{"compound": "InGaAs₂", "system": "In recoil, CuAu-ordered zinc-blende lattice, recoiling atom coordinated by 4 As, 144-atom supercell at 0 K, launched along [-0.48 -0.73 1] (14° from the nearest bonded neighbour), 0.6 Å impact parameter on the As atom 2.5 Å ahead, one trajectory, recoil energy 10.9 eV", "method": "r2SCAN molecular dynamics", "PKA kinetic energy at t = 841.11 fs [eV]": 0.11}